Calculated properties

We ran MACE-MPA-0 (machine-learned potential) on the cubic InP(110) surface [F-43m] (6.3 Å thick layer) and found that its surface formation energy is 0.6 J/m2. Experiment gives it a surface energy of 0.86 J/m² (single crystal, (110) face, indentation bend fracture).

When the (001) surface of TaGaAs [C2] (4.5 Å film) is calculated with LDA (remark: doubtful: it includes the strain energy of another functional's geometry), the surface formation energy is 1.6 J/m2.

When the AlZnMn2(110) surface [P4/mmm] (7.7 Å thick layer) is calculated with LDA (remark: doubtful: it includes the strain energy of another functional's geometry), the surface formation energy is 2.5 J/m2.

When the ordered Na0.5Li0.5GaTe2(100) surface [I-4] (16.9 Å thick layer) is calculated with r2SCAN (remark: doubtful: it includes the strain energy of another functional's geometry), the surface formation energy is 0.4 J/m2.

When the Al3P2As(010) surface [Imm2] (17.8 Å thick layer) is calculated with PBE, the surface formation energy is 0.9 J/m2.

We ran r2SCAN on the SnNiCu2(010) surface [P21/m] (8.6 Å thick layer) (remark: doubtful: it includes the strain energy of another functional's geometry) and found that its surface formation energy is 1.1 J/m2.

When the NiFeSi2(001) surface [P21] (13.4 Å thick layer) is calculated with PET-OMat-S (machine-learned potential), the surface formation energy is 2.4 J/m2.

When the CoCr(110) surface [P4/mmm] (3.5 Å thick layer) is calculated with PBE (remark: doubtful: it includes the strain energy of another functional's geometry), the surface formation energy is 3.1 J/m2.

We ran MACE-MPA-0 (machine-learned potential) on the (001) surface of rock-salt MnO [Fm-3m] (11.1 Å film) (remark: not the ground state) and found that its surface formation energy is 0.6 J/m2.

We ran revTPSS on the cubic BN(110) surface (3.8 Å thick layer) and found that its surface formation energy is 3.1 J/m2.

We ran PBE on the (010) surface of InS [Pnnm] (5.3 Å film) and found that its surface formation energy is 0.6 J/m2.

We ran MACE-MPA-0 (machine-learned potential) on the ordered Mg0.5Zn0.5Se(10-10) surface [R-3m] (7.7 Å thick layer) and found that its surface formation energy is 0.5 J/m2.

We ran PET-MAD-S 1.6 (machine-learned potential) on the Al2O3(11-20) surface [R3m] (6.0 Å thick layer) and found that its surface formation energy is 1.3 J/m2. As measured, Al2O3 (phase not stated) has a mean surface energy of 0.905 J/m² (face).

When the Ti2Zr(11-20) surface [P-6m2] (4.7 Å thick layer) is calculated with PBEsol, the surface formation energy is 1.8 J/m2.

When the CuCoTi2(010) surface [P21/m] (9.0 Å thick layer) is calculated with LDA, the surface formation energy is 2.4 J/m2.

We ran PBEsol on the ZnCoRuGe(110) surface [F-43m] (6.2 Å thick layer) and found that its surface formation energy is 1.8 J/m2.

When the (010) surface of ScAl3N4 [Cm] (6.5 Å film) is calculated with PBE, the surface formation energy is 1.7 J/m2.

When the Ga2Te5(100) surface [I4/m] (11.8 Å thick layer) is calculated with LDA (remark: doubtful: it includes the strain energy of another functional's geometry), the surface formation energy is 0.3 J/m2.

We ran LDA on the cubic PtK2Br6(111) surface [Fm-3m] (17.3 Å thick layer) and found that its surface formation energy is 0.1 J/m2.

When the ordered Mg0.5Zn0.5S0.5Se0.5(11-20) surface [P3m1] (4.0 Å thick layer) is calculated with SevenNet-0 (machine-learned potential), the surface formation energy is 0.3 J/m2.

We ran optB86b-vdW on the (110) surface of B2 RhAl [Pm-3m] (4.2 Å film) (remark: doubtful: it includes the strain energy of another functional's geometry) and found that its surface formation energy is 2.3 J/m2.

When the (11-20) surface of AgCu2 [P-3m1] (6.7 Å film) is calculated with EAM (force field), the surface formation energy is 1.3 J/m2.

When the (110) surface plane of TiO2(B) [C2/m] (3.6 Å thick layer) is calculated with MACE-MPA-0 (machine-learned potential), the surface formation energy is 0.5 J/m2. When TiO2 (rutile, P42/mnm) is measured, the mean surface energy is 2.2 J/m² (calorimetry).

When the AgAu(010) surface [Pmmn] (8.1 Å thick layer) is calculated with EAM (force field), the surface formation energy is 1.0 J/m2.